| Crystal | Symmetry | observed | Functional | Remark | Result |
|---|---|---|---|---|---|
| Sn3SiGe2O12 | No. 3 | - | DFT-PBE | - | crystal density 4.091 g/cm3; mean nearest-neighbour distance 1.784 Å; a-axis length 5.979 Å; b lattice parameter 5.199 Å; c-axis lattice parameter 9.424 Å; conventional unit-cell parameter β 91.55 degrees |
| Pd4Te7S | No. 146 | - | DFT-PBE | - | crystal density 7.740 g/cm3; mean nearest-neighbour distance 2.694 Å; a-axis length 9.363 Å; mean nearest-neighbour (NN) distance of tellurium for a coordination number of 4 2.784 Å; mean nearest-neighbour (NN) distance of sulfur for a coordination number of 4 2.661 Å |
| ZrTiTe4 | C2/m | - | PBE+D3(BJ) | - | crystal density 6.700 g/cm3; mean nearest-neighbour distance 2.796 Å; a-axis length 14.49 Å; b lattice parameter 3.786 Å; c-axis lattice parameter 6.568 Å; conventional unit-cell parameter β 116.7 degrees |
| Rb2LiAu3 | P-3m1 | - | DFT-PBE | - | crystal density 6.310 g/cm3; mean nearest-neighbour distance 3.122 Å; a-axis length 4.703 Å; c-axis lattice parameter 10.56 Å; mean nearest-neighbour (NN) distance of rubidium for a coordination number of 8 3.686 Å; mean nearest-neighbour (NN) distance of lithium for a coordination number of 8 3.089 Å |
| aluminum indium gallium oxide (Al2InGaO6) | No. 146 | - | DFT-PBEsol | - | crystal density 5.727 g/cm3; mean nearest-neighbour distance 1.910 Å; a-axis length 5.019 Å; c-axis lattice parameter 13.34 Å; mean nearest-neighbour (NN) distance of indium for a coordination number of 6 2.178 Å; mean nearest-neighbour (NN) distance of aluminum for a coordination number of 6 1.935 Å |
| copper silver bromide (CuAg3Br4) | No. 215 | - | DFT-PBE | - | crystal density 5.025 g/cm3; mean nearest-neighbour distance 2.577 Å; a-axis length 6.158 Å; mean nearest-neighbour (NN) distance of silver for a coordination number of 4 2.733 Å; mean nearest-neighbour (NN) distance of copper for a coordination number of 4 2.484 Å |
| LaYAl6 | P-6m2 | - | DFT-PBEsol | - | crystal density 3.957 g/cm3; mean nearest-neighbour distance 2.848 Å; a-axis length 6.431 Å; c-axis lattice parameter 4.566 Å; mean nearest-neighbour (NN) distance of yttrium for a coordination number of 12 3.163 Å; mean nearest-neighbour (NN) distance of lanthanum for a coordination number of 12 3.175 Å |
| Al3BAs4 | No. 215 | - | DFT-PBE | - | crystal density 3.877 g/cm3; mean nearest-neighbour distance 2.285 Å; a-axis length 5.514 Å; mean nearest-neighbour (NN) distance of boron for a coordination number of 4 2.176 Å; mean nearest-neighbour (NN) distance of aluminum for a coordination number of 4 2.466 Å |
| MgCdZn3O5 | Cm | - | DFT-PBEsol | - | crystal density 5.437 g/cm3; mean nearest-neighbour distance 1.991 Å; a-axis length 10.92 Å; b lattice parameter 3.287 Å; c-axis lattice parameter 8.080 Å; conventional unit-cell parameter β 119.6 degrees |
| HfSnGeSi3N8 | No. 6 | - | DFT-PBE | - | crystal density 5.215 g/cm3; mean nearest-neighbour distance 1.809 Å; a-axis length 8.007 Å; b lattice parameter 3.117 Å; c-axis lattice parameter 8.062 Å; conventional unit-cell parameter β 116.4 degrees |
| TiSnPt2S2Se6 | No. 8 | - | rev-vdW-DF2 | - | crystal density 6.730 g/cm3; mean nearest-neighbour distance 2.475 Å; a-axis length 24.23 Å; b lattice parameter 3.677 Å; c-axis lattice parameter 6.260 Å; conventional unit-cell parameter β 104.4 degrees |
| BaHg | R-3m | - | DFT-PBEsol | doubtful | crystal density 8.213 g/cm3 |
| scandium gallium oxide (ScGaO3) | No. 161 | - | DFT-PBEsol | - | crystal density 5.087 g/cm3; mean nearest-neighbour distance 1.960 Å; a-axis length 5.172 Å; c-axis lattice parameter 13.76 Å; mean nearest-neighbour (NN) distance of gallium for a coordination number of 6 2.022 Å |
| TiSiO4 | No. 82 | - | DFT-PBEsol | - | crystal density 1.880 g/cm3; mean nearest-neighbour distance 1.655 Å; mean nearest-neighbour (NN) distance of silicon for a coordination number of 4 1.627 Å; mean nearest-neighbour (NN) distance of titanium for a coordination number of 4 1.797 Å |
| tantalum hafnium titanium silicide (Ta3Hf3Ti2Si8) | No. 25 | - | DFT-PBE | - | crystal density 8.828 g/cm3; mean nearest-neighbour distance 2.619 Å; a-axis length 3.670 Å; b lattice parameter 7.493 Å; c-axis lattice parameter 9.568 Å; mean nearest-neighbour (NN) distance of titanium for a coordination number of 12 2.864 Å |
| K3NaSe2 | P-4m2 | - | DFT-PBE | - | crystal density 2.316 g/cm3; mean nearest-neighbour distance 3.245 Å; a-axis length 5.329 Å; c-axis lattice parameter 7.529 Å; mean nearest-neighbour (NN) distance of potassium for a coordination number of 4 3.281 Å; mean nearest-neighbour (NN) distance of sodium for a coordination number of 4 3.209 Å |
| Bi2InSbTe6 | Cm | - | PBE+D3(BJ) | - | crystal density 7.276 g/cm3; mean nearest-neighbour distance 3.012 Å; a-axis length 20.15 Å; b lattice parameter 4.336 Å; c-axis lattice parameter 7.479 Å; conventional unit-cell parameter β 97.15 degrees |
| MoWSeTe3 | No. 25 | - | rev-vdW-DF2 | - | crystal density 8.465 g/cm3; mean nearest-neighbour distance 2.669 Å; a-axis length 3.475 Å; b lattice parameter 13.90 Å; c-axis lattice parameter 6.022 Å; mean nearest-neighbour (NN) distance of molybdenum for a coordination number of 6 2.696 Å |
| Nb6SnPb | Pm-3 | - | DFT-PBEsol | - | crystal density 9.967 g/cm3; mean nearest-neighbour distance 2.676 Å; a-axis length 5.280 Å; mean nearest-neighbour (NN) distance of tin for a coordination number of 12 2.939 Å; mean nearest-neighbour (NN) distance of lead for a coordination number of 12 2.964 Å |
| indium gallium aluminum phosphide (In2GaAlP4) | No. 38 | - | DFT-PBE | - | crystal density 3.977 g/cm3; mean nearest-neighbour distance 2.445 Å; a-axis length 4.043 Å; b lattice parameter 8.085 Å; c-axis lattice parameter 11.50 Å; mean nearest-neighbour (NN) distance of gallium for a coordination number of 4 2.414 Å |
| Hf4TaVNb2N8 | No. 42 | - | DFT-PBEsol | - | crystal density 12.14 g/cm3; mean nearest-neighbour distance 2.181 Å; a-axis length 6.026 Å; b lattice parameter 10.81 Å; c-axis lattice parameter 10.45 Å; mean nearest-neighbour (NN) distance of tantalum for a coordination number of 6 2.179 Å |
| Cd2Ni5Zn5 intermetallic | No. 164 | - | DFT-PBEsol | - | crystal density 8.432 g/cm3; mean nearest-neighbour distance 2.494 Å; a-axis length 4.822 Å; c-axis lattice parameter 8.265 Å; mean nearest-neighbour (NN) distance of cadmium for a coordination number of 19 3.076 Å |
| Pb2HfTiO6 | P4/mmm | - | DFT-PBEsol | - | crystal density 9.448 g/cm3; mean nearest-neighbour distance 2.145 Å; a-axis length 5.662 Å; c-axis lattice parameter 4.039 Å; mean nearest-neighbour (NN) distance of lead for a coordination number of 12 2.840 Å |
| RbAgB2F8 | No. 38 | - | DFT-PBEsol | - | crystal density 3.195 g/cm3; mean nearest-neighbour distance 1.617 Å; a-axis length 7.626 Å; b lattice parameter 7.417 Å; c-axis lattice parameter 6.743 Å; mean nearest-neighbour (NN) distance of rubidium for a coordination number of 8 2.749 Å |
| Ag3Cr3SeS2Te3 | No. 8 | - | DFT (LDA) | - | crystal density 6.816 g/cm3; mean nearest-neighbour distance 2.519 Å; a-axis length 6.354 Å; b lattice parameter 11.00 Å; c-axis lattice parameter 7.325 Å; conventional unit-cell parameter β 106.8 degrees |
| manganese cobalt bismuth antimonide (MnCoBi3Sb) | No. 6 | - | DFT-PBE | - | crystal density 9.913 g/cm3; mean nearest-neighbour distance 2.630 Å; a-axis length 5.842 Å; b lattice parameter 3.627 Å; c-axis lattice parameter 6.819 Å; conventional unit-cell parameter β 90.85 degrees |
| aluminum indium gallium arsenide (AlIn2Ga3As6) | No. 157 | - | DFT-PBEsol | - | crystal density 5.153 g/cm3; mean nearest-neighbour distance 2.481 Å; a-axis length 7.098 Å; c-axis lattice parameter 6.760 Å; mean nearest-neighbour (NN) distance of indium for a coordination number of 4 2.604 Å; mean nearest-neighbour (NN) distance of aluminum for a coordination number of 4 2.441 Å |
| bcc Sn | - | Sn (body-centred tetragonal, I41/amd): density = 7.28 g/cm³ | DFT (r2SCAN) | doubtful | crystal density 7.334 g/cm3 |
| La2Mg7Cd intermetallic | No. 21 | - | DFT-PBEsol | - | crystal density 3.535 g/cm3; mean nearest-neighbour distance 2.994 Å; a-axis length 6.215 Å; b lattice parameter 13.49 Å; c-axis lattice parameter 6.280 Å; mean nearest-neighbour (NN) distance of cadmium for a coordination number of 5 2.909 Å |
| SnSiGeC | No. 25 | - | DFT-PBE | - | crystal density 5.188 g/cm3; mean nearest-neighbour distance 2.128 Å; mean nearest-neighbour (NN) distance of germanium for a coordination number of 4 2.607 Å; mean nearest-neighbour (NN) distance of carbon for a coordination number of 4 2.092 Å |
| Ge2SnSi5 | No. 160 | - | DFT-PBEsol | - | crystal density 3.768 g/cm3; mean nearest-neighbour distance 2.404 Å; a-axis length 3.975 Å; c-axis lattice parameter 39.09 Å; mean nearest-neighbour (NN) distance of silicon for a coordination number of 4 2.429 Å; mean nearest-neighbour (NN) distance of tin for a coordination number of 4 2.528 Å |
| aluminum indium gallium antimonide (AlInGa2Sb4) | No. 111 | - | DFT (r2SCAN) | - | crystal density 5.220 g/cm3; mean nearest-neighbour distance 2.692 Å; a-axis length 6.247 Å; c-axis lattice parameter 6.262 Å; mean nearest-neighbour (NN) distance of aluminum for a coordination number of 4 2.685 Å; mean nearest-neighbour (NN) distance of gallium for a coordination number of 4 2.676 Å |